DFT results

Q: What does DFT-PBEsol give for Bi2S3 (R-3c)?
A: The total (electronic + ionic) dielectric constant is 65.1.
Experimentally, Bi2S3 (Pnma) has a static permittivity of 100 (single crystal).